Calculations on the reaction [C2F3O2]* + HfCp(NMe2)3 → NMe2* + [C2F3O2]Hf(C5H5)(NMe2)2* (HfCp(NMe2)3 = (cyclopentadienyl)tris(dimethylamido)hafnium) at a full inhibitor layer of CF3COOH (bound by CF3COOH → C2O2F3* + ½ H2; 6.3 per nm²), less one molecule per cell, on clean Ru(0001) (A = 1.57 nm², P = 10 Pa) with transition-state theory on optB88-vdW//r2SCAN+rVV10 (remark: not checked against measurements; from a constrained structure, not a true saddle; the adsorbed precursor is ionized, so this holds only at about one per cell; the final products' energy is unknown; with estimated vibrations) yield a log10 of the net turnover frequency in s⁻¹ at 150 °C, neglecting competing reactions of -48.9, a log10 of the net turnover frequency in s⁻¹ at 250 °C, neglecting competing reactions of -40.9 and a log10 of the net turnover frequency in s⁻¹ at 350 °C, neglecting competing reactions of -35.4.
With transition-state theory on r2SCAN+rVV10, we obtain for the reaction [C8H17S]* + HfCp(NMe2)3 → NMe2* + [C8H17S]Hf(C5H5)(NMe2)2 (HfCp(NMe2)3 = (cyclopentadienyl)tris(dimethylamido)hafnium) at a full inhibitor layer of 1-octanethiol (bound by OctSH → C8H17S* + ½ H2; 6.1 per nm²), less one molecule per cell, on clean Cu(111) (A = 1.48 nm², P = 10 Pa) (remark: not checked against measurements; a lower path may exist; from a constrained structure, not a true saddle; the final products' energy is unknown; with estimated vibrations) a log10 of the net turnover frequency in s⁻¹ at 150 °C, neglecting competing reactions of -71.1, a log10 of the net turnover frequency in s⁻¹ at 250 °C, neglecting competing reactions of -58.0 and a log10 of the net turnover frequency in s⁻¹ at 350 °C, neglecting competing reactions of -49.1.
With transition-state theory on r2SCAN+rVV10, we obtain for the reaction N-H* + MoO2(acac)2 → N-MoO2(acac)* + Hacac (MoO2(acac)2 = bis(acetylacetonato)dioxomolybdenum) at a full inhibitor layer of acetic acid (bound by AcOH + NH2* → C2H3O2* + NH3; 4.3 per nm²), less one molecule per cell, on amorphous Si3N4 with 4.3 NH2 and 4.3 NH per 100 Å² of surface (A = 1.16 nm², P = 10 Pa) (remark: not checked against measurements; crowded by its periodic images; its edge-sharing tetrahedra may be unusually reactive; one patch of a glass that a learned potential made; the slab has a lower form; with estimated vibrations) a log10 of the net turnover frequency in s⁻¹ at 150 °C, neglecting competing reactions of -7.7, a log10 of the net turnover frequency in s⁻¹ at 250 °C, neglecting competing reactions of -7.0 and a log10 of the net turnover frequency in s⁻¹ at 350 °C, neglecting competing reactions of -6.5.
With transition-state theory on r2SCAN+rVV10, we obtain for the reaction hexyne → C6H9* + H* (by C-H scission, with the H going to the surface's N; hexyne = 3-hexyne) on pristine (100) surface of TiN (A = 1.16 nm², P = 10 Pa) (remark: this method missed its lab check on sticking probabilities; the product can fall back, so it assumes a further step that takes 1 s; with estimated vibrations) a log10 of the net turnover frequency in s⁻¹ at 150 °C, neglecting competing reactions of -8.7, a log10 of the net turnover frequency in s⁻¹ at 250 °C, neglecting competing reactions of -9.5, a log10 of the net turnover frequency in s⁻¹ at 350 °C, neglecting competing reactions of -10.1 and a log10 of the net turnover frequency in s⁻¹ at 450 °C, neglecting competing reactions of -10.5.
Calculations on the reaction [C5H7O2]* + Ru(EtCp)2 → EtCp* + [C5H7O2]Ru(EtCp)* (Ru(EtCp)2 = bis(ethylcyclopentadienyl)ruthenium) at a full inhibitor layer of acetylacetone (enol) (bound by Hacac + OH* → C5H7O2* + H2O; 3.3 per nm²), less one molecule per cell, on a-HfO2 with an OH site density of 6.7 sites/nm² (A = 1.19 nm², P = 10 Pa) with transition-state theory on HSE06-D3(BJ)//r2SCAN+rVV10 (remark: not checked against measurements; crowded by its periodic images; from a constrained structure, not a true saddle; one patch of a glass that a learned potential made; the final products' energy is unknown; with estimated vibrations) yield a log10 of the net turnover frequency in s⁻¹ at 150 °C, neglecting competing reactions of -56.0, a log10 of the net turnover frequency in s⁻¹ at 250 °C, neglecting competing reactions of -45.7 and a log10 of the net turnover frequency in s⁻¹ at 350 °C, neglecting competing reactions of -38.6.
With transition-state theory on rev-vdW-DF2//r2SCAN+rVV10, we obtain for the reaction O-H* + Ru(EtCp)(dmpd) → O-Ru(EtCp)* + Hdmpd (Ru(EtCp)(dmpd) = (2,4-dimethylpentadienyl)(ethylcyclopentadienyl)ruthenium) at a full inhibitor layer of bis(dimethylamino)dimethylsilane (bound by SiMe2(NMe2)2 + H* → SiC4H12N* + C2H7N; 2.1 per nm²), less one molecule per cell, on amorphous SiO2 with 4.1 OH per nm² (1.45 nm² cell, gas at 10 Pa) (remark: not checked against measurements; from a constrained structure, not a true saddle; one patch of a glass that a learned potential made; the reference layer relaxed to a lower form; the slab has a lower form; with estimated vibrations) a log10 of the net turnover frequency in s⁻¹ at 150 °C, neglecting competing reactions of -9.6, a log10 of the net turnover frequency in s⁻¹ at 250 °C, neglecting competing reactions of -6.8 and a log10 of the net turnover frequency in s⁻¹ at 350 °C, neglecting competing reactions of -5.2.
Calculations on the reaction [C6H6N]* + MoCl5 → Cl* + [C6H6N]MoCl4 at a full inhibitor layer of aniline (bound by aniline + OH* → C6H6N* + H2O; 2.7 per nm²) on a-TiO2 with an OH site density of 4.1 sites/nm² (A = 1.46 nm², P = 10 Pa) with transition-state theory on rev-vdW-DF2//r2SCAN+rVV10 (remark: not checked against measurements; from a constrained structure, not a true saddle; in the adsorbed product the ligand only bridges to the surface; its electronic state is in doubt; one patch of a glass that a learned potential made; the products lie above the transition state; with estimated vibrations) yield a log10 of the net turnover frequency in s⁻¹ at 250 °C, neglecting competing reactions of 4.1, a log10 of the net turnover frequency in s⁻¹ at 400 °C, neglecting competing reactions of 4.1 and a log10 of the net turnover frequency in s⁻¹ at 550 °C, neglecting competing reactions of 4.0.
With transition-state theory on optB88-vdW//r2SCAN+rVV10, we obtain for the reaction Mo(CO)6 → Mo(CO)5* + CO* at a full inhibitor layer of acetylacetone (enol) (bound by Hacac → C5H7O2* + ½ H2; 2.7 per nm²), less one molecule per cell, on clean W(110) (A = 1.48 nm², P = 10 Pa) (remark: not checked against measurements; the product can fall back, so it assumes a further step that takes 1 s; with estimated vibrations) a log10 of the net turnover frequency in s⁻¹ at 150 °C, neglecting competing reactions of -5.0, a log10 of the net turnover frequency in s⁻¹ at 250 °C, neglecting competing reactions of -4.0 and a log10 of the net turnover frequency in s⁻¹ at 350 °C, neglecting competing reactions of -3.4.
With transition-state theory on optB88-vdW//r2SCAN+rVV10, we obtain for the reaction O-H* + MoCl5 → O-MoCl4* + HCl at a full inhibitor layer of butylphosphonic acid (bound by BuPO3H2 + OH* → PC4H10O3* + H2O; 5.4 per nm²) on amorphous Al2O3 with 7.2 OH per nm² (1.11 nm² cell, gas at 10 Pa) (remark: not checked against measurements; from a constrained structure, not a true saddle; one patch of a glass that a learned potential made; the final products' energy is unknown; the reference layer relaxed to a lower form; the slab has a lower form; with estimated vibrations) a log10 of the net turnover frequency in s⁻¹ at 250 °C, neglecting competing reactions of -90.9, a log10 of the net turnover frequency in s⁻¹ at 400 °C, neglecting competing reactions of -71.2 and a log10 of the net turnover frequency in s⁻¹ at 550 °C, neglecting competing reactions of -58.7.
With transition-state theory on optB88-vdW//r2SCAN+rVV10, we obtain for the reaction Ti(NMe2)4 → Ti(NMe2)3* + NMe2* (Ti(NMe2)4 = tetrakis(dimethylamido)titanium) on bare Mo(110) (1.12 nm² cell, gas at 10 Pa) (remark: r2SCAN+rVV10 missed its lab check on sticking probabilities; the product can fall back, so it assumes a further step that takes 1 s; with estimated vibrations) a log10 of the net turnover frequency in s⁻¹ at 150 °C, neglecting competing reactions of -3.6, a log10 of the net turnover frequency in s⁻¹ at 250 °C, neglecting competing reactions of -3.0, a log10 of the net turnover frequency in s⁻¹ at 350 °C, neglecting competing reactions of -2.6 and a log10 of the net turnover frequency in s⁻¹ at 450 °C, neglecting competing reactions of -2.3.